TiNi$_5$ [P6$_3$/mmc, #194] by PET-OMat-S (machine-learned potential) → arithmetic mean of the Voigt and Reuss shear moduli 70.23 GPa, Young's modulus (Voigt–Reuss–Hill average) 187.1 GPa, energy relative to the Cmmm phase 110.5 meV atom⁻¹, Poisson's ratio (Voigt–Reuss–Hill average) 0.332, polycrystalline longitudinal sound velocity 5.896 km s⁻¹, transverse sound velocity v$_t$ of the polycrystalline aggregate 2.957 km s⁻¹